WAl12 (Im-3), (001) surface, 11.3 Å film; DFT (LDA); work function φ: 4.23 eV
ordered Al0.75Ga0.25As (Pm-3m); PET-OMat-S (machine-learned potential); atomic volume: 18.9 Å³/atom
In2Al5GaAs8 (Imm2); DFT-r2SCAN; mean Al–neighbor distance (4 nearest neighbors): 2.472 angstrom
HfCl4 (P2/c); PBE0; calculated E_gap: 5.98 eV
Bi2O2Se (I4/mmm), Pb substituting for Bi, 10% Pb; DFT-PBEsol (remark: doubtful: the moment doesn't fit the electron count, so bands are partly filled on this k-mesh); calculated largest energy gap near the Fermi level: 0.501 eV; calculated energy gap between occupied and unoccupied states: 0.000 eV
CdZnS2 (P3m1), neutral Zn vacancy, 36-atom cell, from the pure elements; DFT-r2SCAN (remark: doubtful); defect formation energy: 4.46 eV
Si2N2O (Cmc21), neutral missing oxygen atom, 30-atom simulation cell; HSE06@PBE; calculated largest energy gap near the Fermi level: 5.659 eV; calculated energy gap between occupied and unoccupied states: 5.659 eV
Zr2NiP (P21/m), (010) face, thickness t = 3.6 Å; DFT-PBE; γ_surf: 1.98 J/m^2
chalcopyrite MgSnAs2, indium substitutional on tin, 1 in every 8 substituted; MACE-MPA-0 (machine-learned potential); energy of substitution: -0.15 eV
Zn5SeTe4 (Imm2), (100) surface, 8.5 Å film; PET-OMat-S (machine-learned potential); γ_surf: 0.23 J/m^2
InAl5P6 (P3m1), neutral P vacancy (site 2 of 6), 48-atom cell, from the pure elements; RPBE (remark: doubtful: it includes the strain energy of another functional's geometry); defect formation energy: 3.79 eV
chalcopyrite CuGaSe2 (I-42d), (110) face, thickness t = 5.9 Å; vdW-DF2 (remark: doubtful: it includes the strain energy of another functional's geometry); γ_surf: 0.42 J/m^2